Calculated properties

DFT-r2SCAN predicts that LiAsTeO6 in P312 has a ΔEf of -1.37 eV atom⁻¹.